Simulation summary

Calculations on Zn5SeS4 [I-4, No. 82] with r2SCAN meta-GGA yield a ρ_calc of 4.40 g/cm^3, a formation energy ΔEcp relative to the most competing phases of 4 meV/atom and a cohesion energy of 3.12 eV/atom.
Calculations on the lanthanum manganese silicide LaMn2Si2 [I4/mmm, No. 139] with r²SCAN, from the optical spectrum yield an ωp,intra of 2.45 eV.
With r²SCAN+rVV10, we obtain for a (0 0 1)-oriented surface of PrRhIn4 intermetallic [Pmma, No. 51] a surface energy σ of 1.02 J/m².
Calculations on Ba3Ag3Au2 intermetallic [P-62m, No. 189] with r²SCAN, intrinsic part, bands filled at 300 K yield a spin Hall conductivity (r2SCAN) of 114 ħ/e S/cm and a σSH (r2SCAN, spin ∥ spin current) of 124 ħ/e S/cm.
Calculations on the lithium chromium molybdenum oxide LiCrMo2O8 [P-1, No. 2] with r²SCAN+U yield a ΔEf of -2.11 eV/atom.
Calculations on CaNiAs2O7 [P21/c] with Boltzmann equation in the hybrid HSE06 yield a proportion of lattice thermal conductivity due to interband phonon tunnelling at 300 K (Boltzmann transport, HSE06) of 27.00 % and a mean relative phonon linewidth at 300 K (HSE06) of 2.6 %.
Calculations on the (210) surface of Ca4TeS3 [Pm-3m] with r2SCAN meta-GGA yield a surface energy σ of 0.61 J/m².
With r2SCAN meta-GGA, we obtain for MgAg5 intermetallic [Cmmm, No. 65] a ρ_calc of 8.98 g/cm^3, a formation energy ΔEcp relative to the most competing phases of 1 meV/atom, a cohesion energy of 2.76 eV/atom and a total density of states (TDOS) at EF of 0.27 per eV per atom.
With HSE06 hybrid DFT, we obtain for the magnesium zinc sulfide Mg3ZnS4 [P-43m, No. 215] a calculated lowest direct bandgap of 4.12 eV.
Calculations on the barium zirconium telluride BaZr4Te8 [P-3m1, No. 164] (spin-orbit: if heavy) with the Boltzmann equation for a metal (r²SCAN, scaled by Ziman's formula, with PBEsol's spin-orbit correction) yield a phonon contribution to the resistivity at 77 K from Ziman's formula with the r2SCAN functional and any spin-orbit coupling (SOC) correction of 28.35 μΩ·cm.
Calculations on a (1 0 3)-oriented surface of vanadium iron aluminum boride VFe2AlB4 [Pmmm, No. 47] with r2SCAN meta-GGA yield a surface energy σ of 2.27 J/m².
Calculations on the (111) surface of HfCu4Cd [F-43m] with r2SCAN meta-GGA yield a surface energy σ of 1.80 J/m².
Calculations on SmMnSbO [P4/nmm] with Boltzmann equation in r²SCAN yield an off-diagonal share of the lattice thermal conductivity at 300 K from r2SCAN Boltzmann transport of 1.51 % and a mean relative phonon linewidth at 300 K (r2SCAN) of 1.2 %.
With r²SCAN, Reuss's bound at 300 K, we obtain for the calcium copper oxide CaCu2O4 [I41/a, No. 88] a r2SCAN Reuss-averaged bulk modulus at 300 K of 119.2 GPa.
With r2SCAN meta-GGA, we obtain for Sc2Mo3O12 [Pbcn] a net magnetization of 0.00 Bohr magnetons per atom.
With HSE06 hybrid DFT, we obtain for beta-gallium oxide a calculated lowest direct bandgap of 4.17 eV, a ρ_calc of 5.91 g/cm^3 and a formation energy ΔEcp relative to the most competing phases of -315 meV/atom. In experiments on it, the smallest direct gap is 4.9 eV (β, ARPES) and the density is 5.88 g/cm³ (beta).
With Boltzmann equation in PET-MAD, on a structure that the potential relaxed and DFT didn't, we obtain for the magnesium zinc nitride Mg2ZnN2 [I4/mmm, No. 139] (temperature: 300) a relative weight of the Wigner coherence term in κ_lat at 300 K (BTE with an ML interatomic potential) of 0.43 %, a fractional four-phonon scattering rate Γ4/Γ_tot of heat-carrying phonons at 300 K from the Boltzmann transport equation (BTE) using an ML interatomic potential of 6.1 %, a Λ50 at 300 K (phonon BTE, MLIP) of 69.7 nm, a lattice contribution to the a-axis thermal conductivity at 300 K (MLFF + BTE) of 37.90 W/mK, a lattice thermal conductivity along the b axis at 300 K from the Boltzmann transport equation with a machine-learning potential of 37.90 W/mK and a κL along c at 300 K (MLIP-BTE) of 46.06 W/mK.
With r2SCAN meta-GGA, we obtain for chalcopyrite SnCdSb2 an atomic volume of 35.0 Å3/atom.
Calculations on indium sulfide (In2S3) [R-3c, No. 167] with r2SCAN meta-GGA yield an aa component of the lattice thermal conductivity tensor at 300 K (BTE with r2SCAN force constants) of 3.50 W/mK, a lattice thermal cond. κ_latt ∥ b (T = 300 K, r2SCAN, Boltzmann eq.) of 3.50 W/mK, a c-axis lattice thermal conductivity at 300 K from the Boltzmann transport equation with r2SCAN of 4.45 W/mK, a Λ50 at 300 K (phonon BTE, r2SCAN) of 62.8 nm, a κL (avg., isotopically pure, 300 K, r2SCAN-BTE) of 3.82 W/mK and a relative weight of four-phonon processes in the scattering of heat-conducting phonons at 300 K (r2SCAN Boltzmann transport) of 7.4 %.
Calculations on the strontium magnesium oxide SrMg2O3 [Immm, No. 71] (temperature: 300, mass of: Mg, mass: 65.4) with Boltzmann equation in PET-MAD, on a structure that the potential relaxed and DFT didn't, with Mg's mass set to 65.4 yield an off-diagonal share of the phonon thermal conductivity at 300 K (BTE, machine-learned force field, mass of one atomic species changed) of 3.77 %, a Γ_4ph/Γ_total of heat-carrying modes (300 K, MLIP-based BTE, modified mass for one element) of 9.3 %, a phonon MFP at 50% κL accumulation at 300 K from the MLIP-based BTE with the atomic mass of one element modified of 20.1 nm, a κL along a at 300 K (MLIP + BTE, one element's mass changed) of 7.90 W/mK, a κL along b at 300 K (BTE, MLIP, one element's mass modified) of 9.80 W/mK and a κ_lat,c (300 K, BTE, ML potential, mass substitution on one element) of 6.74 W/mK.
Calculations on Tl5Pb4 [I4/mmm] with the Boltzmann equation for a metal (r²SCAN, scaled by Ziman's formula, with PBEsol's spin-orbit correction) yield a phonon contribution to the resistivity at 77 K from Ziman's formula with the r2SCAN functional and any spin-orbit coupling (SOC) correction of 17.36 μΩ·cm.
With r²SCAN+rVV10, we obtain for Tl2Hg3Te4 [C2/c] a ΔEf of -0.24 eV/atom.
With r2SCAN meta-GGA, we obtain for Be2GeSiP4 [I-4, No. 82] a net magnetization of 0.00 Bohr magnetons per atom.
Calculations on In6TeO12 [R-3, No. 148] with HSE06 hybrid DFT yield a calculated lowest direct bandgap of 2.93 eV and a calculated SOC-corrected band gap of 2.93 eV.